Calculated properties

GST (Ge2Sb2Te5) in Cm by DFT-r2SCAN (remark: doubtful: the k-mesh, or the interpolation on it, may be too coarse) => mean atomic volume 32 Å³ per atom